LiBaBO3 (space group P21/c) by r2SCAN => shear modulus 35 GPa, Young's modulus 91 GPa
rock-salt BaTe (space group Fm-3m), (100) surface by r2SCAN => ionization energy 4.51 eV; vs lab value: BaTe (cubic, Fm-3m): ionisation energy 4.8 eV (298 K, photoelectric threshold)
ordered AgTe0.5S1.5 (space group Cc, monoclinic) by HSE06 => theoretical band gap 2.27 eV
Li5Cu2Fe5O12 (space group C2) by r2SCAN+U => density 4.74 g/cm³, energy above competing phases 36 meV/atom
Mg2Rh (space group I4/mmm, tetragonal) by optB86b-vdW => formation energy -0.39 eV/atom
Ti4Sn(1 0 1) surface (space group Imma, orthorhombic) by r2SCAN => work function 4.06 eV
MnSn (space group P6/mmm) by r2SCAN => shear modulus 48 GPa, Young's modulus 116 GPa
Si2ON2 (space group Cmc21) by derived from diffusion Monte Carlo on cohesion (with LDA's fixed nodes) and from the RPA on formation and cohesion (on r2SCAN's orbitals) => shortfall of the RPA's cohesive energy 0.29 eV per atom